Computed values

MgCs2Br4 (P21/m, #11) by r²SCAN + SOC -> SOC-induced valence-band spin splitting 0.00 meV, spin-splitting coefficient α_VB 0.00 eV Å, spin-splitting energy ΔE (CB) 0.00 meV, coefficient α of the linear-in-k spin splitting in the conduction band 0.00 eV Å
C19H16BrP (P21, #4) by r²SCAN + SOC -> SOC-induced valence-band spin splitting 0.00 meV, spin-splitting energy ΔE (CB) 0.00 meV
C7H5CdN3S2 (P21/c, #14) by r²SCAN + SOC -> SOC-induced valence-band spin splitting 0.00 meV, spin-splitting coefficient α_VB 0.00 eV Å, spin-splitting energy ΔE (CB) 0.00 meV, coefficient α of the linear-in-k spin splitting in the conduction band 0.00 eV Å
cubic cesium cadmium trichloride by r²SCAN + SOC -> SOC-induced valence-band spin splitting 0.00 meV, spin-splitting coefficient α_VB 0.00 eV Å, spin-splitting energy ΔE (CB) 0.00 meV, coefficient α of the linear-in-k spin splitting in the conduction band 0.00 eV Å
InBaBrCl2 (P21/m, #11) by r²SCAN + SOC -> SOC-induced valence-band spin splitting 0.00 meV, spin-splitting coefficient α_VB 0.00 eV Å, spin-splitting energy ΔE (CB) 0.00 meV, coefficient α of the linear-in-k spin splitting in the conduction band 0.00 eV Å
CuLuPbS3 (Cmcm, #63) by r²SCAN + SOC -> SOC-induced valence-band spin splitting 0.00 meV, spin-splitting coefficient α_VB 0.00 eV Å, spin-splitting energy ΔE (CB) 0.00 meV, coefficient α of the linear-in-k spin splitting in the conduction band 0.00 eV Å
CeCd(PO4)2 (I-4m2) by r²SCAN + SOC -> SOC-induced valence-band spin splitting 0.00 meV, spin-splitting energy ΔE (CB) 33 meV
CuSbOS (Pbcm) by r²SCAN + SOC -> SOC-induced valence-band spin splitting 0.00 meV, spin-splitting coefficient α_VB 0.00 eV Å, spin-splitting energy ΔE (CB) 0.00 meV, coefficient α of the linear-in-k spin splitting in the conduction band 0.00 eV Å